With r2SCAN+rVV10, we obtain for the Mn_Sb defect (site 1 of 3) in SbTe [P-3m1] (1 of 18 replaced) (remark: doubtful: the moment doesn't fit the electron count, so bands are partly filled on this k-mesh) a calculated gap between filled and empty levels of 0.000 eV.